First-principles data

We ran DFT-r2SCAN on MgCd3Se3Te (P3m1) and found that its orientationally averaged effective hole mass (harmonic average) is 0.332 mₑ. When MgLiN3O6 (No. 160) is calculated with DFT-r2SCAN (remark: doubtful), the orientationally averaged effective hole mass (harmonic average) is 2.571 mₑ. When BeZn3SeTe3 (Amm2) is calculated with r2SCAN+D4, the orientationally averaged effective hole mass (harmonic average) is 0.272 mₑ. When PbGa2Br6 (No. 146) is calculated with mTASK, the orientationally averaged effective hole mass (harmonic average) is 1.451 mₑ. When CdZnAl2In2O8 (Cm) is calculated with DFT-r2SCAN (remark: doubtful), the orientationally averaged effective hole mass (harmonic average) is 1.472 mₑ. When SnLi2K2Se4 (No. 12) is calculated with r2SCAN+D3(BJ)-ATM (remark: doubtful), the orientationally averaged effective hole mass (harmonic average) is 0.727 mₑ. We ran r2SCAN+D3(BJ) on MgYNS (No. 166) and found that its orientationally averaged effective hole mass (harmonic average) is 1.152 mₑ. We ran DFT-PBEsol on B7As2Sb5 (No. 160) and found that its orientationally averaged effective hole mass (harmonic average) is 0.227 mₑ, its Hill-averaged shear modulus GH is 93.52 GPa, its E_VRH is 219.7 GPa, its elastic stiffness coefficient c11 is 244.9 GPa and its elastic stiffness coefficient c12 is 50.52 GPa. When SnZnLi2S2Se2 (No. 5) is calculated with DFT-PBEsol (remark: doubtful), the orientationally averaged effective hole mass (harmonic average) is 0.525 mₑ. When Li4AuNI2 (Immm) is calculated with PBEsol+U (remark: doubtful), the orientationally averaged effective hole mass (harmonic average) is 0.706 mₑ. We ran DFT-r2SCAN on CdZn3SSe3 (Cm) and found that its orientationally averaged effective hole mass (harmonic average) is 0.324 mₑ. We ran DFT-PBEsol on SnGaAgS4 (No. 82) and found that its orientationally averaged effective hole mass (harmonic average) is 0.411 mₑ, its Hill-averaged shear modulus GH is 17.21 GPa, its E_VRH is 44.14 GPa, its elastic stiffness coefficient c11 is 47.10 GPa and its elastic stiffness coefficient c12 is 20.39 GPa. When Cs2TeSOF4 (No. 8) is calculated with OFR2 (remark: doubtful), the orientationally averaged effective hole mass (harmonic average) is 3.191 mₑ. We ran DFT (LDA) on SnCa2Te3 (No. 164) and found that its orientationally averaged effective hole mass (harmonic average) is 0.278 mₑ. When Zn5MgSe6 (No. 25) is calculated with DFT-r2SCAN, the orientationally averaged effective hole mass (harmonic average) is 0.323 mₑ. When rutile SnO2 (P42/mnm) (at 5 GPa) is calculated with DFT-PBEsol, the orientationally averaged effective hole mass (harmonic average) is 1.357 mₑ.